DFT results

[r²SCAN] polar orthorhombic (Pca21) ZrO2 with Ba on 3.12% of the cation sites and W on 3.12% of the cation sites, stress-free, one quasi-random Zr30BaWO64 cell, uniform polarization reversal through the tetragonal structure (remark: not checked against measurements): switching barrier = 25.7 meV per formula unit, energy of the reversed state relative to the start, with the dopants left in place = -11.3 meV per formula unit, spontaneous polarization (half the charge switched along c) = 47.1 μC/cm²
[LDA] Be/Zr co-substituted wurtzite AlN with cation-site fractions of 16.7% Be and 16.7% Zr, cell relaxed to zero stress, single Al32Be8Zr8N48 SQS, all units switched together via the layered hexagonal phase (remark: not checked against measurements): switching barrier = 136.8 meV per formula unit, energy of the reversed state relative to the start, with the dopants left in place = -3.2 meV per formula unit, spontaneous polarization (half the charge switched along c) = 117.8 μC/cm²
[HSE06 on r2SCAN+rVV10 geometries] polar Pca2₁ Hf0.5Zr0.5O2 with cation-site Y and anion-site H fractions of 3.12% and 1.56% respectively, unstressed, one Zr16Hf15YO63H SQS, uniform polarization inversion, SA-type oxygen displacement across the cation planes, Pbcm structure on the path (remark: not checked against measurements): switching barrier = 176.8 meV per formula unit
[HSE06 on r2SCAN+rVV10 geometries] Zn/Hf co-substituted wurtzite AlN with cation-site fractions of 16.7% Zn and 16.7% Hf, (0001) thin film, -2% epitaxial strain, one Al32Zn8Hf8N48 SQS supercell, lowest unconstrained path found for ferroelectric switching of 48 f.u. (remark: not checked against measurements): switching barrier = 68.2 meV per formula unit
[PBEsol] Hf0.5Zr0.5O2:Sr (Pca2₁, 3.12% cation-site substitution, 1.56% of O sites vacant for charge balance), ε = 0% (biaxial), (001) film, Zr16Hf15SrO63 SQS supercell, uniform P reversal, spacer and polar layers trading places (remark: not checked against measurements): switching barrier = 56.0 meV per formula unit, energy of the reversed state relative to the start, with the dopants left in place = 19.7 meV per formula unit, spontaneous polarization (half the charge switched along c) = 49.7 μC/cm²
[HSE06 on r2SCAN+rVV10 geometries] polar orthorhombic (Pca21) ZrO2 with uncompensated vacancies on 1.56% of the O sites, (111) film at 0% biaxial strain, Zr32O63 cell, uniform polarization reversal with the polar and spacer layers swapping roles (remark: not checked against measurements): switching barrier = 39.7 meV per formula unit
[HSE06 on r2SCAN+rVV10 geometries] polar orthorhombic (Pca21) Hf0.5Zr0.5O2 with Sc on 6.25% of the cation sites and W on 3.12% of the cation sites, unstressed, one Zr15Hf14Sc2WO64 SQS, uniform polarization inversion, SA-type oxygen displacement across the cation planes, Pbcm structure on the path (remark: not checked against measurements): switching barrier = 180.1 meV per formula unit
[r²SCAN] HfO2:Be (Pca2₁, 3.12% cation-site substitution, 1.56% of O sites vacant for charge balance), (001) thin film, -2% epitaxial strain, one Hf31BeO63 SQS supercell, lowest unconstrained path found for ferroelectric switching of 32 f.u. (remark: not checked against measurements; the path passes a structure below both polar states): switching barrier = 40.6 meV per formula unit
[r2SCAN+rVV10] polar orthorhombic (Pca21) HfO2 with Mg on 3.12% of the cation sites and Mo on 3.12% of the cation sites, stress-free cell, one SQS of composition Hf30MgMoO64, uniform +P to -P reversal, polar ↔ spacer layers (remark: not checked against measurements; another path to the same state is lower): switching barrier = 71.5 meV per formula unit
[LDA] HfO2:Sr (Pca2₁, 6.25% cation-site substitution, 3.12% of O sites vacant for charge balance), 0% biaxially strained (111) film, disorder represented by a single Hf30Sr2O62 SQS, concerted polarization flip along the tetragonal pathway (remark: not checked against measurements; the tetragonal structure is distorted): switching barrier = 67.8 meV per formula unit, energy of the reversed state relative to the start, with the dopants left in place = 66.5 meV per formula unit, spontaneous polarization (half the charge switched along c) = 43.8 μC/cm²
[PBEsol] polar orthorhombic (Pca21) ZrO2 with Al on 3.12% of the cation sites and V on 3.12% of the cation sites, stress-free, one quasi-random Zr30AlVO64 cell, uniform polarization reversal with oxygen crossing the cation planes, through Pbcm (remark: not checked against measurements): switching barrier = 127.4 meV per formula unit, energy of the reversed state relative to the start, with the dopants left in place = -2.3 meV per formula unit, spontaneous polarization (half the charge switched along c) = 73.9 μC/cm²
[r²SCAN] polar orthorhombic (Pca21) ZrO2 with Lu on 6.25% of the cation sites and compensating vacancies on 1.56% of the O sites, (111) film at -2% biaxial strain, one quasi-random Zr30Lu2O63 cell, uniform polarization reversal with oxygen crossing the cation planes, through Pbcm (remark: not checked against measurements): switching barrier = 135.5 meV per formula unit, energy of the reversed state relative to the start, with the dopants left in place = 6.9 meV per formula unit, spontaneous polarization (half the charge switched along c) = 67.0 μC/cm²